Calculated properties

Within r²SCAN+D4, the (001) surface of YBiO3 [P4/nmm] is found to have an ionization energy of 3.5 eV.
The (0001) surface of NaPaO3 [R-3] was studied in r²SCAN+rVV10, where its ionization energy equals 5.7 eV.
Within r²SCAN, a (100)-oriented surface of MgO [Fm-3m] is found to have an ionization energy of 5.4 eV. When it is measured, the ionisation energy is 6.7 eV (rock-salt, (100) face).
Within vdW-DF-cx, a (001)-oriented surface of Cs2SnO2 [P21/m] is found to have an ionization energy of 2.2 eV.
A (110)-oriented surface of Tl2Zn3O4 [C2/c] was studied in r²SCAN+rVV10, where its ionization energy equals 4.8 eV.
Within r²SCAN+rVV10, a (0001)-oriented surface of MgAl2Se4 [R-3m] is found to have an ionization energy of 6.7 eV.
A (100)-oriented surface of CrZrO5 [P4/n] (no spin) was studied in r²SCAN+rVV10, where its ionization energy equals 7.4 eV.
Within r²SCAN+rVV10, the (0001) surface of KZnSb [P63/mmc] is found to have an ionization energy of 1.5 eV.
Within r²SCAN+rVV10, a (10-14)-oriented surface of KCoS2 [R-3m] (no spin) is found to have an ionization energy of 3.8 eV.
A (0001)-oriented surface of MgSnCl6 [P312] was studied in r²SCAN+rVV10, where its ionization energy equals 8.4 eV.
Within r²SCAN+rVV10, a (0001)-oriented surface of AuThN [R-3m] is found to have an ionization energy of 5.1 eV.
Within GGA-PBE, a (110)-oriented surface of cubic inverse perovskite Ba3SbN is found to have an ionization energy of 1.6 eV.
Within r²SCAN, a (100)-oriented surface of anatase-type TaON is found to have an ionization energy of 6.6 eV.
Within r²SCAN+rVV10, the (110) surface of TiNH [F-43m] is found to have an ionization energy of 4.6 eV.
A (10-14)-oriented surface of KCoO2 [R-3m] (no spin) was studied in r²SCAN+rVV10, where its ionization energy equals 2.6 eV.
A (0001)-oriented surface of BaNiPoO6 [P312] (no spin) was studied in r²SCAN+rVV10, where its ionization energy equals 4.0 eV.